According to HSE, AgTi2Se4 (P2/m) has a computed energy band gap of 0.00 eV.
At the r²SCAN+rVV10 level, Ge<sub>2</sub>Se<sub>3</sub>SiY<sub>6</sub> (C2/m) shows a real dielectric function ε<sub>1</sub>(633 nm) of 4.6 and an ε″(633 nm) of 10.
According to r²SCAN+rVV10, Cs<sub>2</sub>Ga<sub>2</sub>P<sub>2</sub>S<sub>9</sub> (Pmn2<sub>1</sub>) has a formation energy from the elements of -0.86 eV/atom.
At the r²SCAN+U level, CrCs<sub>2</sub>F<sub>6</sub>Na (R-3m) shows a J<sub>s</sub> of 0.21 T.
According to r²SCAN+rVV10, Ba<sub>4</sub>RhSe (C2/m) has a C<sub>11</sub> of 13.6 GPa, a C<sub>12</sub> of 6.1 GPa, a C<sub>13</sub> of 7.9 GPa, a C<sub>22</sub> of 29.9 GPa, a C<sub>23</sub> of 12.4 GPa and a C<sub>33</sub> of 34.5 GPa.
According to r²SCAN, AgGa<sub>2</sub>Zn<sub>8</sub> (C2/m) has a 4p-projected electron count per Ga site in the occupied bands of 3.4 and an occupied Ga 4p band centre relative to E<sub>F</sub> of -3.57 eV.
At the r²SCAN level, RbIn4 (I4/mmm) shows an average volume per atom of 31.0 Å³ per atom.
At the r²SCAN+U level, F<sub>6</sub>LiW (P-1) shows an elastic shear modulus of 18.3 GPa, a Young's modulus of 40.0 GPa, a Poisson's ratio of 0.09, a density ρ of 4.92 g/cm³, a bulk modulus of 13.8 GPa and a Ranganathan–Ostoja-Starzewski anisotropy index of 1.3.
According to r²SCAN, BaILuO<sub>6</sub> (P312) has a r²SCAN bandgap excluding SOC of 2.89 eV.
At the r²SCAN level, CaNb<sub>3</sub>O<sub>12</sub>Sr<sub>4</sub> (Im-3m) shows an ω<sub>p</sub> of 2.12 eV, a Fermi velocity v<sub>F</sub> (rms) of 2.88 ×10⁵ m/s and an electrical resistivity times electron MFP of 32.7 ×10⁻¹⁶ Ω m².
According to r²SCAN shifted to the HSE06 gap, BaMgO<sub>8</sub>Ru<sub>2</sub> (P-3) has a static refractive index n(0) of 2.06, an ε<sub>inf</sub> of 4.26, an optical constant n at 589 nm of 2.18, a long-wavelength Δn of 0.069, an optical birefringence at 589 nm of 0.073 and an E<sub>onset</sub> (direct absorption, α = 1/μm) of 2.64 eV.
At the r²SCAN level, PtZn4 (I4/m) shows a shortest Zn–Zn distance of 2.67 angstrom and a minimum platinum–zinc bond distance d<sub>min</sub> of 2.69 angstrom.